compound	symmetry	case	method	remark	result
PbFrCO$_{3}$F	#187	neutral point defect v$_{Fr}$, 28-atom simulation cell	HSE06 hybrid DFT	-	calculated HOMO-LUMO gap 0.000 eV; net μ$_{spin}$ per cell 1 Bohr magnetons; maximum site-projected spin moment 0.093 Bohr magnetons
Al$_{4}$PtRu$_{3}$	#47	point defect Si$_{Al}$ (next to 6 Al and 8 Ru), substituted fraction x = 1/16	r2SCAN meta-GGA	-	D(E) averaged from about 0.4 eV below to about 0.4 eV above E$_{F}$ 0.438 states/eV per atom
Al$_{3}$Zn$_{3}$Hf	#166	-	SevenNet-0 (machine-learned potential)	-	atomic volume 18.3 Å^3/atom
PtHf$_{3}$S$_{8}$	#10	nanosheet, 2-layer slab	TASK	-	ionization potential (IP) 6.67 eV
Pb$_{3}$O$_{4}$	#135	point defect Cd$_{Pb}$ (6-fold site), substituted fraction x = 1/12	DFT (PBEsol)	doubtful	energy of substitution 2.00 eV
ScTiIr	-	(001) film, about 8 Å thick (on the ordered crystal's own axes), with La for the outermost Sc	HSE06 hybrid DFT	-	calculated band-gap energy 0.00 eV
Sn$_{2}$Pd$_{6}$Te	#189	neutral point defect v$_{Sn}$, 27-atom simulation cell	r2SCAN+SOC	-	D(E) averaged from about 0.4 eV below to about 0.4 eV above E$_{F}$ 0.322 states/eV per atom
ordered CdS$_{0.6}$Te$_{0.4}$ (11-20) surface	#160	film thickness 8.6 Å	DFT-LDA	-	calculated minimum direct energy gap 1.260 eV
Ca2MgPt7P3	I-4m2	neutral Ca vacancy, 26-atom cell	HSE06 hybrid DFT	-	D(E) averaged from about 0.4 eV below to about 0.4 eV above E$_{F}$ 0.276 states/eV per atom
YO	#166	-	HSE06 hybrid DFT	doubtful: it includes the strain energy of another functional's geometry	formation energy per atom -3.03 eV atom⁻¹
Ga$_{3}$Zr$_{5}$	-	thin film exposing the (101) face, thickness ≈ 7 Å	DFT (PBEsol)	-	D(E) averaged from about 0.2 eV below to about 0.2 eV above E$_{F}$ 1.279 states/eV per atom
Mg2Pb3S5	C2/m	Bi substituting for Mg, 1 in 6	r2SCAN meta-GGA	-	energy of substitution 3.04 eV
RhBaRbF$_{6}$	#216	-	SevenNet-0 (machine-learned potential)	-	K$_{0}$ 37 GPa
InK$_{3}$F$_{4}$	#160	-	DFT (PBEsol)	-	average electron effective mass 0.70 m0
ordered GaP$_{0.6}$As$_{0.4}$ (100) surface	#44	film thickness 7.8 Å	r2SCAN meta-GGA	-	ionization potential (IP) 5.43 eV
TiCo4Ge6	I-42m	(001) surface, 12.7 Å film	DFT-LDA	-	D(E) averaged from about 0.2 eV below to about 0.2 eV above E$_{F}$ 0.620 states/eV per atom